{"formula": "monoclinic BiPtF7", "sg": "P21/c", "xc": "DFT (r2SCAN)", "E_f [eV atom⁻¹]": -2.03}
{"formula": "La2Pd5Cu2", "sg": "P4/mmm", "xc": "DFT (r2SCAN)", "spectral reflectance R(λ) at 450 nm [%]": 48, "spectral reflectance R(λ) at 550 nm [%]": 48, "spectral reflectance R(λ) at 633 nm [%]": 49, "spectral reflectance R(λ) at 650 nm [%]": 49}